Calculated properties

crystal	symmetry	system	method	remark	surface energy [J/m^2]
double perovskite Ba2NiMoO6	Fm-3m	(111) surface	r2SCAN+U	-	1.04
AlNZr2 MAX phase	-	(20-21) slab	r2SCAN	-	1.73
Zr4TlC2	Cmcm	(130) surface	r2SCAN	-	1.57
GaO6TaTi	Pna21	(110) slab	r2SCAN	-	1.35
ZrFe6Ge4	R-3m	(0001) surface	r2SCAN	-	1.57
CdO3Zn2	Cc	(33-1) slab	r2SCAN	-	1.06
NiTi2O5	Cmcm	(001) surface	r2SCAN	-	0.97
Ba3Nb2O8	R-3	(0001) slab	r2SCAN	-	0.63
B4Ru	Pmmn	(100) slab	r2SCAN	-	2.14
Fe3Pd5	Cmmm	(221) slab	r2SCAN	-	1.63
GaLiSe6Si2	Cc	(100) slab	r2SCAN	-	0.31
HfTiIr	Imma	(101) surface	r2SCAN	-	2.45
SiTa2V3	P63/mmc	(10-12) slab	r2SCAN	-	2.94
Nb4Fe4Si7	I4/mmm	(211) surface	r2SCAN	-	2.28
Sc2W3O12	Pbcn	(011) surface	r2SCAN	perhaps lowered by a distortion	0.55
As3Ti5	Pnma	(021) slab	r2SCAN	-	1.52